compound; symmetry; case; functional; remark; result
A15 Nb3Pt; Pm-3n; Al substituting for Pt, 1 in 8; HSE06; -; density of states N(E) averaged over approximately EF ± 0.4 eV 0.691 states/eV per atom
(10-10) NbMoSi surface; P-62m; 17.9 Å thick layer; HSE06; -; density of states N(E) averaged over approximately EF ± 0.2 eV 0.367 states/eV per atom
TiAg2Al; P4/mmm; -; PBEsol; -; mean atomic volume 16.2 Å³/atom
Ti3Ga2N; P4132; neutral Ti vacancy, 24-atom cell; r2SCAN; -; greatest distance moved by any host atom 0.159 Å
α-zirconium nitride chloride; Pmmn; -; LDA; doubtful; me* 0.47 m0
NiHgF6; R-3; Ir-on-Ni substitution, substituted fraction x = 1/4; vdW-DF-cx; -; "net spin magnetization integrated over the cell 1 Bohr magnetons; maximum spin magnetic moment on a single atom 0.735 Bohr magnetons"
Sc4As3Te; Cmmm; S-on-Te substitution, substituted fraction x = 1/4; PET-MAD-S 1.6 (machine-learned potential); -; substitutional energy -1.48 eV
Ti3As; I-4; vanadium-on-Ti substitution (next to 2 As and 10 Ti), substituted fraction x = 1/24; PET-OMat-S (machine-learned potential); -; substitutional energy 0.41 eV
Te3As4; R-3m; -; r2SCAN; doubtful; density of states N(E) averaged over approximately EF ± 0.4 eV 0.220 states/eV per atom
YNiAu; P21/c; -; PBEsol; -; Debye temperature ΘD from the average sound velocity 236.3 K
CdZnGe2O6; C2/c; (001) surface, 10.6 Å film; HSE06; -; theoretical min. direct gap 3.371 eV
Ca2GaAl2; C2/m; neutral Ca vacancy defect (15-fold site), supercell size: 30 atoms; PBEsol+D3; -; density of states N(E) averaged over approximately EF ± 0.4 eV 0.513 states/eV per atom
(110) Mg5AgIn4 surface; P4/mmm; 9.2 Å thick layer; r2SCAN; -; theoretical bandgap energy 0.00 eV
RhAu4; I4/m; (101) surface, 10.2 Å film; PET-OMat-S (machine-learned potential); -; surface energy 1.13 J/m2
Mn2Fe3Co2Ni3; Pm; neutral Mn vacancy defect (next to 2 Co, 1 Fe, 3 Mn and 6 Ni), supercell size: 30 atoms; HSE06; -; "density of states N(E) averaged over approximately EF ± 0.4 eV 0.349 states/eV per atom; spin polarization near EF -39.42 %; net spin magnetization integrated over the cell 62.18 Bohr magnetons; maximum spin magnetic moment on a single atom 3.807 Bohr magnetons"
RbKZn2P2; P-3m1; -; r²SCAN+rVV10; -; mean atomic volume 24.7 Å³/atom